Calculated properties

| crystal | space group | system | functional | density of states within about 0.2 eV of the Fermi level [states/eV per atom] | shear modulus (Hill average) [GPa] | Young's modulus (Hill average) [GPa] | elastic constant C11 [GPa] | elastic constant C12 [GPa] | elastic constant C13 [GPa] |
|---|---|---|---|---|---|---|---|---|---|
| tantalum trialuminide | #139 | in the unit cell of VAl3 | DFT-PBE | 0.139 | 129.3 | 312.7 | 315.0 | 136.4 | 89.31 |